{"formula": "tetragonal RaRu2B2", "sg": "I4/mmm", "xc": "PBEsol", "electrical resistivity at 300 K [μΩ cm]": 130}
{"formula": "tetragonal ThRh2B2", "sg": "I4/mmm", "xc": "r²SCAN", "electrical resistivity at 300 K [μΩ cm]": 14}
{"formula": "Li3CoNi3Al7", "sg": "R3m", "xc": "r²SCAN", "electrical resistivity at 300 K [μΩ cm]": 10}
{"formula": "Pt2GaAl2", "sg": "P-3m1", "xc": "PBEsol", "electrical resistivity at 300 K [μΩ cm]": 8}
{"formula": "cubic LiCu2Si", "sg": "Fm-3m", "xc": "PBEsol", "electrical resistivity at 300 K [μΩ cm]": 5}
{"formula": "cubic LiNiRhGe", "sg": "F-43m", "xc": "PBEsol", "electrical resistivity at 300 K [μΩ cm]": 8}
{"formula": "trigonal Ti3Mo2Zn", "sg": "P-3m1", "xc": "PBEsol", "electrical resistivity at 300 K [μΩ cm]": 47}
{"formula": "tetragonal Ba2AgS2I2", "sg": "I4/mmm", "xc": "r²SCAN", "electrical resistivity at 300 K [μΩ cm]": 47}
{"formula": "tetragonal LiNi2P2", "sg": "I4/mmm", "xc": "r²SCAN", "electrical resistivity at 300 K [μΩ cm]": 21}
{"formula": "rhombohedral CsNi3HgS2", "sg": "R-3m", "xc": "PBEsol", "electrical resistivity at 300 K [μΩ cm]": 11}
{"formula": "Pd3CdTl2", "sg": "P6/mmm", "xc": "PBEsol", "electrical resistivity at 300 K [μΩ cm]": 12}
{"formula": "LiPt2Zn", "sg": "P4/mmm", "xc": "r²SCAN", "electrical resistivity at 300 K [μΩ cm]": 5}
{"formula": "tetragonal hafnium monohydride", "sg": "P42/mmc", "xc": "r²SCAN", "electrical resistivity at 300 K [μΩ cm]": 22}
{"formula": "tetragonal LaOsN2", "sg": "P4/mmm", "xc": "PBEsol", "electrical resistivity at 300 K [μΩ cm]": 10}
{"formula": "CaPd3", "sg": "Pm-3m", "xc": "r²SCAN", "electrical resistivity at 300 K [μΩ cm]": 12}
{"formula": "rock-salt yttrium monoantimonide", "xc": "r²SCAN", "electrical resistivity at 300 K [μΩ cm]": 24}
{"formula": "W-phase YMgZn2", "xc": "r²SCAN", "electrical resistivity at 300 K [μΩ cm]": 11}
{"formula": "orthorhombic NiCuZn", "sg": "Pmm2", "xc": "PBEsol", "electrical resistivity at 300 K [μΩ cm]": 4}
{"formula": "tetragonal BaGa4", "sg": "I4/mmm", "xc": "PBEsol", "electrical resistivity at 300 K [μΩ cm]": 19}
{"formula": "tetragonal Li3PbSn2", "sg": "P4/mmm", "xc": "r²SCAN", "electrical resistivity at 300 K [μΩ cm]": 12}
{"formula": "orthorhombic HfTiNi", "sg": "Ima2", "xc": "PBEsol", "electrical resistivity at 300 K [μΩ cm]": 99}
{"formula": "CsCu2S2", "sg": "I4/mmm", "xc": "r²SCAN", "electrical resistivity at 300 K [μΩ cm]": 51}
{"formula": "CaPd2As2", "sg": "I4/mmm", "xc": "r²SCAN", "electrical resistivity at 300 K [μΩ cm]": 27}
{"formula": "hexagonal Li2Be3Si", "sg": "P63/mmc", "xc": "r²SCAN", "electrical resistivity at 300 K [μΩ cm]": 14}